Simulation summary

r2SCAN+rVV10, from the Fermi surface predicts that potassium tungsten telluride (KW3Te3) (space group P63/m) has a mean plasma frequency of 1.71 eV.
r2SCAN+rVV10, from the Fermi surface gives C15 V2Ta a mean plasma frequency of 3.32 eV.
r2SCAN+rVV10, from the Fermi surface predicts that Sb3O5F4 (space group C2/c) has a mean plasma frequency of 2.25 eV.
r2SCAN, from the Fermi surface predicts that intermetallic Cu2In3Sn (space group Pn-3m) has a mean plasma frequency of 7.32 eV.
r2SCAN+rVV10, from the Fermi surface gives Bi3Sb6Te (space group R3m) a mean plasma frequency of 4.67 eV.
r2SCAN, from the Fermi surface predicts that HoCoSn (space group Pnma) has a mean plasma frequency of 1.50 eV.
r2SCAN, from the Fermi surface gives L12 Pd3Sn (space group Pm-3m) a mean plasma frequency of 2.21 eV.
r2SCAN+rVV10, from the Fermi surface gives tin telluride (SnTe2) (space group P-3m1) a mean plasma frequency of 2.19 eV.
r2SCAN, from the Fermi surface predicts that AlB2-type YSi2 has a mean plasma frequency of 7.12 eV.
r2SCAN+rVV10, from the Fermi surface gives intermetallic TlIn4 (space group I4/m) a mean plasma frequency of 9.07 eV.
r2SCAN, from the Fermi surface gives magnesium copper phosphide (MgCu4P2) (space group P42/mnm) a mean plasma frequency of 3.12 eV.
r2SCAN, from the Fermi surface gives K2SnNb3O9 (space group P3m1) a mean plasma frequency of 3.11 eV.
r2SCAN, from the Fermi surface predicts that TiTa3N4 (space group Pm-3m) has a mean plasma frequency of 10.41 eV.
r2SCAN+rVV10, from the Fermi surface predicts that MgIn (space group P4/mmm) has a mean plasma frequency of 9.51 eV.
r2SCAN, from the Fermi surface predicts that Al2CN (space group Pm) has a mean plasma frequency of 3.55 eV.
r2SCAN+rVV10, from the Fermi surface predicts that MgIn4N5 (space group I-4) has a mean plasma frequency of 2.64 eV.